DFT results

ZrN in P63/mmc, (10-10) surface, 8.2 Å film; r2SCAN meta-GGA; work function Φ: 3.57 eV [measured: ZrN (Fm-3m): work function = 3.9 eV]
Na3Bi, (10-10)-oriented film, film thickness ~9 Å; DFT-LDA; work function Φ: 2.84 eV
Al, (10-10) film, about 7 Å thick, with Ag for the outermost Al; PW91; work function Φ: 4.31 eV
B20 MnSi(001) surface in P213, 8.9 Å thick film; r2SCAN meta-GGA (remark: doubtful); work function Φ: 4.43 eV